Calculations on CHC(C)NCHC adsorbed on the Ni(111) surface with rev-vdW-DF2 yield a nearest surface Ni distance from adsorbate C of 1.82 Å, a longest intra-adsorbate C-C bond length of 1.46 Å, a maximum C-H bond length within the adsorbate of 1.11 Å and a maximum C-N bond length within the adsorbate of 1.38 Å. Calculations on CO2 adsorbed on bare NiAl(110) (coverage 1.08 per nm², intact) with rev-vdW-DF2 (remark: at best metastable, as a reacted form is lower in r2SCAN+rVV10) yield a minimum C-Ni distance between adsorbate C and surface Ni of 1.91 Å.